Simulation summary

[r²SCAN] titanium monosilicide (TiSi) in Pnma, #62, point defect Pᵢ, other low-energy P position, 4 Ti + 2 Si coordination, distance to nearest ideal Ti site 1.85 Å: net Bader charge of phosphorus = -1.87 e, phosphorus atomic volume V from Bader partitioning = 17.5 Å3
[DD-PBE0 on HSE06 geometries] rutile tin(IV) oxide, point defect In_Sn, charge +1, spin 1, about C2v symmetry, nucleus: O with 2 Sn at 2.17 to 2.18 Å and 1 In at 2.31 Å, with the most spin, mean of 2 alike: ¹⁷O A_iso = -25.6 MHz, anisotropic part b of the ¹⁷O hyperfine interaction (A∥ = a_iso + 2b) = -65.9 MHz, ¹⁷O quadrupolar coupling constant C_Q = -13.6 MHz, net unpaired spin inside the atomic Voronoi polyhedron = 0.902 electrons
[r²SCAN] 4H-SiC in P63mc, Al on Si's site next to interstitial O, 4H polytype, charge +1, Cs symmetry, atom: the defect's O, with 1 C, 1 Si and 1 Al as neighbours: Einstein wavenumber ν̃_E in the stiffest direction with the remaining atoms held fixed = 894 cm^-1, middle principal Einstein frequency of the atom with the rest of the lattice held fixed = 570 cm^-1, lowest principal Einstein frequency of the atom with the rest of the lattice held fixed = 296 cm^-1
[GGA-PBEsol] otherwise clean Si0.25Ge0.75(001)-2×1, band of the bend of SiH bonded to three Ge (2 modes per cell) at the reacting site before the step H* + H* → H2(g) (at neighbouring atoms of two dimers in one row (Si-H and Si-H)), cell area 2.5 nm² (remark: not checked against measurements): out-of-plane IR intensity per cell = 0.1 km/mol
[a mean-field microkinetic model on optB88-vdW//rev-vdW-DF2 (worse than guessing on published processes)] thermal ALD of Ti5Si3 on Si/Ti-terminated Ti5Si3(0001) from Ti(N(CH3)2)2Cl2, then SiCl4, then H2, doses: 10 Pa for 2 s then 100 Pa for 10 s then 100 Pa for 10 s, with 5 s purges (remark: this model missed its lab check; growth from the precursor alone may be false; the model has no sink for the precursor's carbon, so any that stays limits growth; some by-products' volatility is assumed; etching, with solid TiC favoured; that may be false, as this functional puts deposition too far uphill): net Si atom uptake per ALD cycle at 300 °C = -0.41 atoms/nm², net Ti atom uptake per ALD cycle at 300 °C = -0.68 atoms/nm²
[r²SCAN] In₂O₃ (amorphous), In atom (bonded to 6 O; 3.70 Å from the defect) at an O vacancy holding two H (charge +2; as one H on metal and a hydroxyl; the missing O was bonded to 3 In; nearest metals In at 2.2 Å, In at 2.3 Å, In at 2.4 Å, In at 3.2 Å and In at 3.2 Å) (remark: not checked against measurements; a learned potential made the glass; without the cell's charged background, about 0.2 eV higher per unit of positive charge; with the core hole its sign may differ): In 1s BE shift (initial state only) vs. mean In BE of the defect-free film = -0.36 eV, In 1s binding energy shift in the initial-state approximation, relative to the same atom without the defect = 0.13 eV
[DD-RSH-CAM] orthorhombic Sb2Se3 in Pnma, interstitial Ar (remark: the guest may have taken a host atom's site; this charge state isn't settled): d_NN(Ar–Se) at q = +2 = 3.22 Å
[r²SCAN] amorphous InGaZnO4, Ga atom (with a share of the trapped electrons; neighbours O at 1.86, 1.91 and 1.95 Å; nearest metal Ga at 2.54 Å; 1.65 Å from the defect) at an O vacancy holding one H (charge -1; as H on metal; the missing O was bonded to 1 In and 2 Ga; nearest metals Ga at 1.7 Å, Ga at 1.8 Å, In at 2.4 Å, Zn at 2.8 Å and Zn at 3.2 Å) (remark: not checked against measurements; a learned potential made the glass; metals trap two of the electrons, and in HSE06 such forms are almost never as stable as charge +1; without the cell's charged background, about 0.2 eV higher per unit of positive charge; with the core hole its sign may differ): Ga 1s BE shift (initial state only) vs. mean Ga BE of the defect-free film = -0.28 eV, Ga 1s binding energy shift in the initial-state approximation, relative to the same atom without the defect = 0.16 eV
[r2SCAN+rVV10] Q³ α-cristobalite SiO₂(101) surface (4.9 SiOH nm⁻²), gain peak (mostly the antisymmetric C-H stretch of CH3 bonded to N) in the infrared difference spectrum (after less before, reacting groups only, field normal to the surface, 20 cm-1 line width) of the step La-O-H* + Hf(NMe2)4 → La-O-Hf(NMe2)3* + HNMe2 (earlier: LaCp3 binds at O-H and loses Cp as CpH, then H2O replaces the grafted group's Cp with OH, releasing CpH (twice)), cell area 1.6 nm² (remark: such values missed their lab check in r2SCAN+rVV10; other bonds also changed, which the equation doesn't show; the product may have lower forms): harmonic frequency = 3027 cm^-1
[r2SCAN+rVV10//rev-vdW-DF2] the reaction Ni(iPr-amd)2* → Ni(CH3CH(CH3)NC(CH2)NCH(CH3)CH3)(iPr-amd)* + H* on Ni/Si-terminated NiSi(111) precovered with 0.6 iPr-amd per nm², 1.54 nm² cell, iPr-amd: N,N'-diisopropylacetamidinate (remark: the same calculation in rev-vdW-DF2 missed its lab check on clean surfaces' barriers; the clean surface was searched harder than the layer; it binds differently on the clean surface): ΔE_TS relative to the clean surface (gas-phase reference for both) = 1.28 eV
[r2SCAN+rVV10] a shorted capacitor of polar (Pca21) Hf0.5Zr0.5O2 (001) between N-ended TiN(111) electrodes, 8 cation planes thick, ordered alloy, rock-salt TiN strained to fit the film, abrupt single-domain model, polarization counted from cubic fluorite, with 1/2 H added for each outermost cation at its top interface, polarized toward the top interface, at the interface that the polarization points toward (remark: not checked against measurements; an electrode reconstructed; the film reconstructed here): maximum protrusion of film oxygen beyond the film's outermost cations = 0.07 Å
[optB88-vdW//rev-vdW-DF2] decomposition of surface-bound CH₂C to surface-bound CHC and hydrogen adatom on Ir(100) (remark: not checked against measurements): reaction energy at infinite separation of the adsorbed species = -0.30 eV